First-principles data

compound; system; method; intrinsic atomic orbital charge on Sb [e]; intrinsic atomic orbital charge on the Br ligand [e]; mean intrinsic atomic orbital charge per hydroxide ligand [e]; intrinsic atomic orbital charge on the water ligand [e]; intrinsic atomic orbital charge on the most positive H [e]
water-solvated [SbBr(OH)2(H2O)] complex; sawhorse geometry, spin singlet; ωB97M-V/SMD//B3LYP-D4 with no outer waters; 1.49; -0.55; -0.54; 0.13; 0.432